{"formula": "single gas-phase pair of neutral Co and Cs atoms", "case": "lowest electronic state found, positive if the Cs end is positive", "xc": "scalar-relativistic r2SCAN", "dipole moment (0.7 Å apart) [D]": -2.80, "dipole moment (0.8 Å apart) [D]": 0.59, "dipole moment (0.9 Å apart) [D]": 2.02, "dipole moment (1 Å apart) [D]": 1.40, "dipole moment (1.1 Å apart) [D]": 0.20, "dipole moment (1.2 Å apart) [D]": -0.43}
{"formula": "a-InGaZnO4", "case": "H atom (of a hydroxyl; nearest O at 0.983 and 1.80 Å; its O has Ga at 1.96 Å (which has 4 O), Zn at 2.03 Å (4 O), In at 2.48 Å (5 O)) at interstitial H (charge -1; as a hydroxyl; nearest metals Zn at 2.3 Å, Ga at 2.4 Å, Zn at 2.6 Å, Ga at 2.7 Å and Zn at 2.7 Å)", "xc": "HSE06 on r2SCAN geometries", "remark": "such values missed their lab check, which had only other elements; a learned potential made the glass; the structure isn't a minimum in HSE06; it may ionize in a larger cell; metals trap two of the electrons, and in HSE06 such forms are almost never as stable as charge +1; includes a lasting rearrangement of the glass", "quadrupole coupling C_Q of ²H [MHz]": 0.235, "field-gradient asymmetry η": 0.02}
{"formula": "the gas-phase ion-pair formation e⁻ + H2NCH2CH2NH2 → NH2CH2CH2NH⁺ (rearranged) + H⁻ + e⁻", "case": "parent molecule: ethylenediamine", "xc": "r2SCAN-D4//ωB97X-D3(BJ)", "remark": "not checked against measurements", "thermochemical threshold energy at 0 K [eV]": 8.47}
{"formula": "a-Al2O3 slab with 7.2 surface OH per nm²", "case": "reaction [CHO2]* + Mo(CO)6 → [CHO2]Mo(CO)5* + CO at a full inhibitor layer of HCOOH (bound by HCOOH + OH* → CHO2* + H2O; 4.5 per nm²), less one molecule per cell,, 1.11 nm² cell", "xc": "r2SCAN+rVV10", "remark": "an unconfirmed saddle; one patch of a glass that a learned potential made; the slab has a lower form", "reacting Mo-O distance at the transition state [Å]": 2.66, "reacting Mo-C distance at the transition state [Å]": 2.62}
{"formula": "bare W(110)", "case": "TiCl4 adsorbed, 1.13 nm² cell", "xc": "transition-state theory on optB88-vdW//r2SCAN+rVV10", "remark": "not checked against measurements", "Arrhenius activation energy of molecular desorption (250 °C) [eV]": 3.21, "log10 of the rate constant of molecular desorption in s⁻¹ (150 °C)": -20.9, "log10 of the rate constant of molecular desorption in s⁻¹ (250 °C)": -13.6, "log10 of the rate constant of molecular desorption in s⁻¹ (350 °C)": -8.6, "log10 of the rate constant of molecular desorption in s⁻¹ (450 °C)": -5.1}
{"formula": "reaction Ti(N(CH3)2)4* + H* → Ti(N(CH3)2)3* + HN(CH3)2* on Al-terminated Al3Ti(110)", "xc": "rev-vdW-DF2", "remark": "this method missed its lab check; only an estimate, as no saddle converged", "activation barrier from the separately adsorbed reactants [eV]": 0.96}
{"formula": "gaseous GaCl2(OH2)", "case": "name: aquadichlorogallium", "xc": "ωB97X-D3(BJ)", "Ga-Cl distance (center to ligand) [Å]": 2.193, "Ga-O distance [Å]": 2.172, "Cl-Ga-Cl angle [degrees]": 115, "Cl-Ga-O angle [degrees]": 91}
{"formula": "one Mg atom on free-standing pristine monolayer 1T-HfS2", "case": "where it lands", "xc": "r2SCAN+rVV10", "remark": "this method missed its lab check", "distance from the sheet's mid-plane [Å]": 2.56}
{"formula": "hydroxylated ZrO2(-111) in the monoclinic phase, with 4.5 bridging OH/nm²", "case": "reaction O-H* + Ru(PhEt)(Et-chd) → O-Ru(PhEt)(Et-chd·H)* (Ru(PhEt)(Et-chd) = (1-ethyl-1,4-cyclohexadiene)(ethylbenzene)ruthenium), 1.33 nm² cell", "xc": "rev-vdW-DF2//r2SCAN+rVV10", "remark": "not checked against measurements", "reaction energy (from the separated reactants to the adsorbed products) [eV]": -0.07}
{"formula": "amorphous indium gallium zinc oxide with an atomic ratio of In:Ga:Zn = 2:1:3", "case": "O atom (bonded to 1 In and 2 Zn; to 2 In and 2 Zn without the defect; 2.75 Å from the defect) at interstitial H (charge -1; as a hydroxyl; nearest metals Zn at 2.5 Å, Zn at 2.5 Å, Zn at 2.6 Å, In at 2.7 Å and In at 2.7 Å)", "xc": "DFT (r2SCAN)", "remark": "such values missed their lab check; a learned potential made the glass; metals trap two of the electrons, and in HSE06 such forms are almost never as stable as charge +1; includes a lasting rearrangement of the glass", "quadrupole coupling C_Q of ¹⁷O [MHz]": 4.07, "field-gradient asymmetry η": 0.17}
{"formula": "C interstitial at the asymmetric Σ27 (1 -4 1)/(-11 -4 5) grain boundary in fcc Cu (35.4° misorientation)", "case": "site ranked 22 of 65 from the most stable by a learned potential, 1.23 solute atoms per nm²", "xc": "DFT (r2SCAN)", "shortest C-Cu distance [Å]": 1.91, "Bader charge of the C solute [e]": -1.01, "Voronoi volume of the C solute [Å³]": 7.8}
{"formula": "[Ga(NH3)2(H2O)4]³⁺(aq)", "case": "octahedral, singlet", "xc": "B3LYP-D4/C-PCM with no outer waters", "bond length from Ga to ammonia [Å]": 2.025, "shortest bond length from Ga to water [Å]": 2.038, "longest bond length from Ga to water [Å]": 2.051}